harmonic transition-state theory on r2SCAN+rVV10//rev-vdW-DF2 gives the reaction cyclo[CH2CH2CH2CH2CH2CH2]* → cyclo[CH2CH2CH2CH2CH2CH]* + H* on Ru(10-15) (remark: the same calculation in rev-vdW-DF2 missed its lab check on barriers) a decadic logarithm of the forward rate coefficient in s⁻¹ at 200 °C of 10.4, a decadic logarithm of the forward rate coefficient in s⁻¹ at 300 °C of 10.8, a decadic logarithm of the forward rate coefficient in s⁻¹ at 400 °C of 11.1, a log₁₀(k_−1/s⁻¹), reverse step, per site with θ = 1 for each reacting adsorbate, T = 300 °C of 5.7 and a common logarithm of the reaction probability per molecule striking the surface from the gas at 300 °C of 0.0.

harmonic transition-state theory on optB88-vdW//rev-vdW-DF2 predicts that the decomposition of surface-bound CCH$_2$CH$_2$CHCCH$_2$CHC to surface-bound CCH$_2$CH$_2$CCCH$_2$CHC and hydrogen adatom on Ir(211) (remark: the same calculation in rev-vdW-DF2 missed its lab check on barriers) has a decadic logarithm of the forward rate coefficient in s⁻¹ at 200 °C of 2.0, a decadic logarithm of the forward rate coefficient in s⁻¹ at 300 °C of 4.0, a decadic logarithm of the forward rate coefficient in s⁻¹ at 400 °C of 5.3 and a log₁₀(k_−1/s⁻¹), reverse step, per site with θ = 1 for each reacting adsorbate, T = 300 °C of -2.6.